DFT results

Crystal  Space group  Functional  Largest atomic moment [μB]  Magnetisation [T]  Lead of parallel spins over the best other order [meV per magnetic atom]
orthorhombic Ba$_{2}$Fe$_{3}$O$_{7}$  Cmc2$_{1}$  DFT-r2SCAN  3.48  0.00  -455